Calculated properties

Calculations on an Al atom (in C2H6Al; bonded to 2 C, and to Si of the surface) of the adsorbed product of the step Si-H* + AlMe3 → Si-AlMe2* + CH4 on Si(100)-(2×1) with two H atoms per dimer, one at each end (adsorbed at a surface density of 0.85 × 10¹⁴ per cm²) with r²SCAN+rVV10 (remark: the product may have lower forms) yield a bond length Al-C of 1.95 Å, a bond length Al-Si (to the surface) of 2.45 Å and a height above the adsorbate-free surface's top heavy atom of 2.3 Å.